Calculated properties

crystal & space group & system & theory & remark & energy of substitution [eV] \\
\hline
ringwoodite (Mg2SiO4) & - & Sn_Mg center, 1 in every 16 substituted & r2SCAN+rVV10 & - & 6.9 \\
L12 VPd3 & - & Cd_V center, 1 in every 8 substituted & DFT-r2SCAN & - & -0.4 \\
Nb2 Rh3 Ta1 & #123 & vanadium on the Ta site, 1 in every 4 substituted & r2SCAN+rVV10 & - & 0.2 \\
Au5 Mg1 Sr1 & #119 & Pb_Mg center, 1 in every 4 substituted & OFR2 & doubtful: it includes the strain energy of another functional's geometry & 1.3 \\
Nb1 Ti1 V4 & #216 & Zr_Nb center, 1 in every 4 substituted & r2SCAN+SOC & - & 0.5 \\
WAl12 & Im-3 & Cu substituting for Al, 1 in 48 & AM05 & doubtful: it includes the strain energy of another functional's geometry & 0.5 \\
InGa4As2Sb3 & R3m & Se substituting for Sb (site 3 of 3), 1 in 9 & DFT-HSE06 & doubtful: it includes the strain energy of another functional's geometry & 0.2 \\
Nb1 Rh1 & #123 & Re_Nb center, 1 in every 16 substituted & MACE-MPA-0 (machine-learned potential) & - & 0.3 \\
AlN & Fm-3m & As substituting for N, 1 in 27 & DFT-PBEsol & - & 8.4 \\
Ag2 Al4 Cu1 & #160 & Pb_Al center (next to 3 Ag, 6 Al and 3 Cu), 1 in every 16 substituted & DFT-r2SCAN & - & 1.3 \\
Hg3Zn3SeTe5 & Pm & Sb substituting for Hg (site 2 of 3), 1 in 6 & r2SCAN+D3(BJ)-ATM & doubtful & 1.9 \\
Ba1 Ge1 Si1 Zn2 & #107 & Sr_Ba center, 1 in every 5 substituted & WC & doubtful: it includes the strain energy of another functional's geometry & 0.1 \\
Ga3 La4 Ni1 & #25 & Y_La center (9-fold site), 1 in every 16 substituted & SOGGA & doubtful: it includes the strain energy of another functional's geometry & -0.2 \\
Ga1 Ge1 Ru4 Zn2 & #123 & Al_Ge center, 1 in every 4 substituted & MS-B86bl & doubtful: it includes the strain energy of another functional's geometry & -0.4 \\
In1 Nb3 & #223 & Ni_In center, 1 in every 8 substituted & r2SCAN+rVV10 & - & 0.3 \\
Pb4 Se1 Te3 & #47 & Ga_Pb center (site 2 of 3), 1 in every 16 substituted & DFT-r2SCAN & doubtful & 1.2 \\
Ti3AlC & No. 221 & Al-site Bi, on 1 of 8 sublattice sites & DFT-HSE06 & doubtful: it includes the strain energy of another functional's geometry & 1.3 \\
Ir1 O5 Sr1 Zn1 & #15 & Cd_Zn center, 1 in every 4 substituted & DFT-HSE06 & - & 1.4 \\
Co1 La1 Sr1 Y2 & #10 & Zr_La center, 1 in every 6 substituted & DFT-PBEsol & - & 0.5 \\
Au4 Sc5 Zr1 & #123 & Zn_Au center (site 2 of 2), 1 in every 16 substituted & r2SCAN+D3(BJ) & - & 0.8 \\
Ag1 Cu2 Ga1 S4 & #121 & Sn_Ga center, 1 in every 4 substituted & r2SCAN+SOC & doubtful: it includes the strain energy of another functional's geometry & 0.5 \\
Al2 Se4 Te1 & #87 & Cl_Se center, 1 in every 16 substituted & MS2 & doubtful: it includes the strain energy of another functional's geometry & 0.2 \\
Ga6 La1 Y2 & #162 & Ge_Ga center, 1 in every 18 substituted & DFT-PBEsol & - & -0.2 \\
cubic Laves phase NbCo2 & - & Rh_Co center, 1 in every 16 substituted & DFT-r2SCAN & - & -0.3 \\